DFT results

Lu2WMo (P4mm), -3% biaxial strain in the (100) plane, other dimensions held by r²SCAN → average nearest-neighbor distance 2.806 angstrom, shortest Lu–neighbor distance in the first coordination shell 2.937 angstrom, longest Lu–neighbour distance in the first coordination sphere 3.513 angstrom
Ga3AlPAs3 (Pmm2), on the lattice of Ga3AlPSb3 by r²SCAN → average nearest-neighbor distance 2.576 angstrom, ⟨dNN⟩ (As site, 4-fold coordination) 2.599 angstrom
cuprite (Cu2O), sheared by +6.75% between the [110] and [001] axes by HSE06 → average nearest-neighbor distance 1.853 angstrom, shortest O–neighbor distance in the first coordination shell 1.848 angstrom, longest O–neighbour distance in the first coordination sphere 1.863 angstrom
Ru2Al3 (I4/mmm), +1.5% uniaxial strain along [100], other dimensions held by r²SCAN → average nearest-neighbor distance 2.553 angstrom, shortest Ru–neighbor distance in the first coordination shell 2.526 angstrom, longest Ru–neighbour distance in the first coordination sphere 3.124 angstrom
Pt8Al (I4/mmm), -3% uniaxial strain along [001], other dimensions held by r²SCAN → average nearest-neighbor distance 2.701 angstrom, shortest Pt–neighbor distance in the first coordination shell 2.690 angstrom, longest Pt–neighbour distance in the first coordination sphere 2.834 angstrom
BaAu2HfS4 (I222), on the lattice of BaAu2HfSe4 by HSE06 → average nearest-neighbor distance 2.474 angstrom, ⟨dNN⟩ (S site, 2-fold coordination) 2.379 angstrom
Sc2AlInS6 (scandium aluminum indium sulfide) (No. 8), keeping the Sc2AlInSe6 lattice by rev-vdW-DF2 → average nearest-neighbor distance 2.500 angstrom, average first-shell bond length around the S site 2.648 angstrom
Sc3FeGa3Ge2 (scandium iron gallium germanide) (No. 189), +2% biaxial strain parallel to (10-10), zero out-of-plane strain by r²SCAN → average nearest-neighbor distance 2.603 angstrom, shortest Ga–neighbor distance in the first coordination shell 2.541 angstrom, longest Ga–neighbour distance in the first coordination sphere 2.690 angstrom
intermetallic TiAl3Cu12 (No. 42), [100] axis strained by +1%, remaining dimensions unchanged by r²SCAN → average nearest-neighbor distance 2.536 angstrom, shortest Cu–neighbor distance in the first coordination shell 2.507 angstrom, longest Cu–neighbour distance in the first coordination sphere 2.666 angstrom
intermetallic Ni7Pt (No. 123), keeping the Fe7Pt lattice by PBEsol → average nearest-neighbor distance 2.455 angstrom, average first-shell bond length around the Ni site 2.594 angstrom
Cs2FH5Sn (No. 107), keeping the Rb2SnH5F lattice by r²SCAN → average nearest-neighbor distance 2.114 angstrom, ⟨dNN⟩ (Cs site, 12-fold coordination) 3.048 angstrom
ILu3O4 (No. 123), keeping the Lu3O4At lattice by r²SCAN → average nearest-neighbor distance 2.353 angstrom, ⟨dNN⟩ (I site, 20-fold coordination) 3.763 angstrom
AuAlO2 (gold aluminum oxide) (No. 122), keeping the AgAlO2 lattice by r²SCAN → average nearest-neighbor distance 1.917 angstrom, ⟨dNN⟩ (Au site, 4-fold coordination) 2.417 angstrom
AlAs2In4N3 (No. 8), [010] axis strained by +2%, remaining dimensions unchanged by r²SCAN → average nearest-neighbor distance 2.186 angstrom, shortest Al–neighbor distance in the first coordination shell 1.878 angstrom, longest Al–neighbour distance in the first coordination sphere 2.072 angstrom
PbRhF6 (R-3m), on the lattice of BaRhF6 by r²SCAN → average nearest-neighbor distance 2.037 angstrom, ⟨dNN⟩ (Pb site, 12-fold coordination) 2.813 angstrom
SrNiMnGe2 (strontium nickel manganese germanide) (No. 119), -1.5% biaxial strain parallel to (110), zero out-of-plane strain by PBEsol → average nearest-neighbor distance 2.547 angstrom, shortest Ge–neighbor distance in the first coordination shell 2.387 angstrom, longest Ge–neighbour distance in the first coordination sphere 2.387 angstrom
VW3O8 (vanadium tungsten oxide) (No. 71), [001] axis strained by -3.6%, remaining dimensions unchanged by r²SCAN → average nearest-neighbor distance 1.928 angstrom, shortest W–neighbor distance in the first coordination shell 1.948 angstrom, longest W–neighbour distance in the first coordination sphere 2.049 angstrom
RbSc5Se4Te4 (No. 8), +3.6% biaxial strain parallel to (001), zero out-of-plane strain by r²SCAN → average nearest-neighbor distance 2.857 angstrom, shortest Rb–neighbor distance in the first coordination shell 3.782 angstrom, longest Rb–neighbour distance in the first coordination sphere 4.615 angstrom
CaZrWO6 (calcium zirconium tungsten oxide) (No. 149) by r²SCAN (remark: doubtful: two programs disagree under PBEsol) → average nearest-neighbor distance 2.001 angstrom, ⟨dNN⟩ (W site, 6-fold coordination) 1.930 angstrom
intermetallic UCoAl (No. 189), +2.25% biaxial strain parallel to (0001), zero out-of-plane strain by PBEsol → average nearest-neighbor distance 2.626 angstrom, shortest Al–neighbor distance in the first coordination shell 2.525 angstrom, longest Al–neighbour distance in the first coordination sphere 3.137 angstrom
γ-AlTi (No. 123), [001] axis strained by +1%, remaining dimensions unchanged by r²SCAN → average nearest-neighbor distance 2.812 angstrom, shortest Al–neighbor distance in the first coordination shell 2.812 angstrom, longest Al–neighbour distance in the first coordination sphere 2.857 angstrom
intermetallic MnCo2Zn3 (No. 65), +1% biaxial strain parallel to (001), zero out-of-plane strain by PBEsol → average nearest-neighbor distance 2.561 angstrom, shortest Co–neighbor distance in the first coordination shell 2.567 angstrom, longest Co–neighbour distance in the first coordination sphere 2.589 angstrom
Rb4F3Br (Pmmm), on the lattice of Cs4F3Br by HSE06 → average nearest-neighbor distance 3.055 angstrom, average first-shell bond length around the Rb site 3.162 angstrom
RuO4 (C2/c) by r2SCAN+D3(BJ) (remark: doubtful) → average nearest-neighbor distance 1.688 angstrom, shortest O–neighbor distance in the first coordination shell 1.688 angstrom, longest O–neighbour distance in the first coordination sphere 1.689 angstrom
LaSeH (P-6m2), on the lattice of LuSeH by HSE06 → average nearest-neighbor distance 2.413 angstrom, ⟨dNN⟩ (La site, 3-fold coordination) 2.170 angstrom
La2SSb2Sc4 (No. 8), keeping the La2Sc4As2S lattice by r²SCAN → average nearest-neighbor distance 2.760 angstrom, ⟨dNN⟩ (Sb site, 8-fold coordination) 3.024 angstrom
As3GaIn3P (No. 156), +1.5% biaxial strain parallel to (0001), zero out-of-plane strain by r²SCAN → average nearest-neighbor distance 2.566 angstrom, shortest P–neighbor distance in the first coordination shell 2.574 angstrom, longest P–neighbour distance in the first coordination sphere 2.594 angstrom
Al3In3N3P2Sb (No. 25), +1% biaxial strain parallel to (100), zero out-of-plane strain by r²SCAN → average nearest-neighbor distance 2.163 angstrom, shortest Sb–neighbor distance in the first coordination shell 2.579 angstrom, longest Sb–neighbour distance in the first coordination sphere 2.725 angstrom
GeScSi (No. 63), keeping the ScAlGe lattice by r²SCAN → average nearest-neighbor distance 2.752 angstrom, ⟨dNN⟩ (Si site, 12-fold coordination) 2.939 angstrom
KLaNb2O6 (potassium lanthanum niobium oxide) (No. 12), keeping the KLaTi2O6 lattice by r²SCAN → average nearest-neighbor distance 2.024 angstrom, ⟨dNN⟩ (Nb site, 5-fold coordination) 1.987 angstrom
intermetallic LiCu3 (No. 221), keeping the AuCu3 lattice by PBEsol → average nearest-neighbor distance 2.638 angstrom, ⟨dNN⟩ (Li site, 12-fold coordination) 2.638 angstrom
SrCu3Ge4O12 (Im-3), on the lattice of SrCu3Sn4O12 by r²SCAN → average nearest-neighbor distance 2.076 angstrom, ⟨dNN⟩ (Ge site, 6-fold coordination) 2.033 angstrom